| Crystal | Symmetry | Functional | Formation energy per atom [eV/atom] |
|---|---|---|---|
| orthorhombic Pb4SSe2Te | Cmmm | PET-OMat-S (machine-learned potential) | -0.51 |